According to r2SCAN, monoclinic GaAl$_5$As$_3$Sb$_3$ (space group Cm) has a calculated largest energy gap near the Fermi level of 1.033 eV and a calculated E$_{gap}$ (HOMO-LUMO) of 1.033 eV.

At the LDA level, monoclinic Pb$_4$Cd$_2$Se$_3$Te$_3$ (space group Cm) shows a calculated largest energy gap near the Fermi level of 0.325 eV and a calculated E$_{gap}$ (HOMO-LUMO) of 0.325 eV.

According to DD-RSH-CAM, a neutral He interstitial defect (He$_\text{i}$) in trigonal KAgZrF$_6$ (space group P312) (27-atom cell) has a calculated largest energy gap near the Fermi level of 10.04 eV and a calculated E$_{gap}$ (HOMO-LUMO) of 10.04 eV.

At the HSE06 level, Pb substituting for Ti in SrTiF5 (space group C2/c) (1 in 4) (remark: doubtful) shows a calculated largest energy gap near the Fermi level of 1.840 eV.

At the HSE06 level, a substitutional Sn impurity at the Ga site (SnGa) in tetragonal AgGa$_2$AsSe$_2$ (space group I$\bar{4}$m2) (1 in 10) (remark: doubtful: a hybrid seldom loses a moment, so this one has probably kept a false state from its start) shows a calculated largest energy gap near the Fermi level of 0.647 eV, a calculated E$_{gap}$ (HOMO-LUMO) of 0.000 eV, a M$_{tot}$ per cell of 0.000 Bohr magnetons and a highest spin magnetic moment among all atomic sites of 0.000 Bohr magnetons.

At the AM05 level, Ge11Si5 (space group R3m) shows a calculated largest energy gap near the Fermi level of 0.409 eV and a calculated E$_{gap}$ (HOMO-LUMO) of 0.409 eV.

According to rev-vdW-DF2, a substitutional Pb impurity at the Zn site (PbZn) in LiNbO3-type ZnTiO$_3$ (1 in 8) has a calculated largest energy gap near the Fermi level of 1.984 eV and a calculated E$_{gap}$ (HOMO-LUMO) of 1.984 eV. When undoped ZnTiO3 (R-3) is measured, the band gap is 3.06 eV.

According to r2SCAN, a neutral Al vacancy (VAl) (site 1 of 3) in monoclinic InAl$_3$N$_3$P (space group Pm) (32-atom cell) has a calculated largest energy gap near the Fermi level of 0.433 eV and a calculated E$_{gap}$ (HOMO-LUMO) of 0.000 eV.

According to HSE06, In substituting for Sn in Sr4SnO6 (space group R-3c) (1 in 4) has a calculated largest energy gap near the Fermi level of 4.059 eV, a calculated E$_{gap}$ (HOMO-LUMO) of 0.350 eV, a M$_{tot}$ per cell of 1 Bohr magnetons and a highest spin magnetic moment among all atomic sites of 0.137 Bohr magnetons.

At the HSE06 level, a substitutional Bi impurity at the Hg site (BiHg) in monoclinic HgZn$_2$S$_3$ (space group P2$_1$) (1 in 4) shows a calculated largest energy gap near the Fermi level of 1.891 eV and a calculated E$_{gap}$ (HOMO-LUMO) of 0.000 eV.

According to HSE06, a neutral S-on-Te antisite defect (STe) (site 2 of 2) in monoclinic Cd$_8$S$_3$Se$_3$Te$_2$ (space group Pm) (32-atom cell) has a calculated largest energy gap near the Fermi level of 1.409 eV and a calculated E$_{gap}$ (HOMO-LUMO) of 1.409 eV.

At the HSE06 level, a substitutional N impurity at the O site (NO) in cubic Ra$_2$FeTaO$_6$ (space group Fm$\bar{3}$m) (1 in 24) (remark: not the ground state) shows a calculated largest energy gap near the Fermi level of 1.858 eV, a calculated E$_{gap}$ (HOMO-LUMO) of 1.858 eV, a M$_{tot}$ per cell of 19 Bohr magnetons and a highest spin magnetic moment among all atomic sites of 4.223 Bohr magnetons.

At the evGW@r2SCAN level, rhombohedral Ga$_3$N$_2$P (space group R3) shows a calculated largest energy gap near the Fermi level of 1.031 eV and a calculated E$_{gap}$ (HOMO-LUMO) of 1.031 eV.

According to HSE03+SOC, monoclinic Cs$_2$PdSb$_2$ (space group C2/c) has a calculated largest energy gap near the Fermi level of 1.116 eV and a calculated E$_{gap}$ (HOMO-LUMO) of 1.116 eV.

According to TM, a substitutional Mg impurity at the Si site (MgSi) (site 3 of 7) in 21R-SiC (14.3% Mg) (remark: doubtful) has a calculated largest energy gap near the Fermi level of 0.382 eV. When undoped SiC (21R, R3m) is measured, the band gap is 2.86 eV (4.2 K, indirect, exciton gap (exciton binding energy not added)).

According to CAM-B3LYP, a substitutional Ge impurity at the Ga site (GeGa) (site 5 of 7) in trigonal Ga$_7$AlTe$_4$Se$_4$ (space group P3m1) (1 in 21) has a calculated largest energy gap near the Fermi level of 1.399 eV, a calculated E$_{gap}$ (HOMO-LUMO) of 0.604 eV and a highest spin magnetic moment among all atomic sites of 0.083 Bohr magnetons.

According to CAM-B3LYP+SOC, tetragonal In$_6$GaN$_7$ (space group I$\bar{4}$m2) has a calculated largest energy gap near the Fermi level of 3.483 eV and a calculated E$_{gap}$ (HOMO-LUMO) of 3.483 eV.

At the HSE12 level, a neutral S vacancy (VS) (site 2 of 4) in a sheet of Sn$_2$PtS$_4$Se$_2$ (27-atom cell) shows a calculated largest energy gap near the Fermi level of 1.628 eV and a calculated E$_{gap}$ (HOMO-LUMO) of 1.628 eV.

According to MS-PBEl, a substitutional Mn impurity at the Si site (MnSi) in chalcopyrite-type ZnSiP$_2$ (1 in 10) has a calculated largest energy gap near the Fermi level of 0.640 eV and a calculated E$_{gap}$ (HOMO-LUMO) of 0.000 eV. In experiments on ZnSiP2 (chalcopyrite, I-42d), the band gap is 2.13 eV (300 K, pseudodirect, undoped).

At the HSE06 level, a substitutional Br impurity at the Cl site (BrCl) (next to 1 Mn) in tetragonal Fr$_2$MnCl$_4$ (space group I4/mmm) (1 in 16) shows a calculated largest energy gap near the Fermi level of 4.946 eV, a calculated E$_{gap}$ (HOMO-LUMO) of 4.946 eV, a M$_{tot}$ per cell of 0.000 Bohr magnetons and a highest spin magnetic moment among all atomic sites of 4.605 Bohr magnetons.

At the AM05 level, Ge substituting for N (site 2 of 2) in Mg3MoN3 (space group Cmcm) (1 in 12) (remark: doubtful: the cells may differ in a second way, such as a distortion that only some of them made, so their differences needn't come from the stated change) shows a calculated largest energy gap near the Fermi level of 0.358 eV.

At the HSE06 level, a substitutional Be impurity at the Bi site (BeBi) in hexagonal Bi$_2$Si$_3$O$_9$ (space group P6$_3$/m) (1 in 4) (remark: doubtful: a missing or small moment may come from starting with too little spin, or none) shows a calculated largest energy gap near the Fermi level of 5.479 eV and a calculated E$_{gap}$ (HOMO-LUMO) of 0.000 eV.

At the r2SCAN level, a neutral Ba vacancy (VBa) in tetragonal NaBaAgSnS$_4$ (space group I$\bar{4}$) (32-atom cell) shows a calculated largest energy gap near the Fermi level of 1.806 eV and a calculated E$_{gap}$ (HOMO-LUMO) of 0.000 eV.

According to HSE06+D3(BJ), a substitutional P impurity at the S site (PS) (site 1 of 4) in monoclinic Ga$_8$TeSe$_3$S$_4$ (space group Pm) (1 in 8) has a calculated largest energy gap near the Fermi level of 1.504 eV and a calculated E$_{gap}$ (HOMO-LUMO) of 0.000 eV.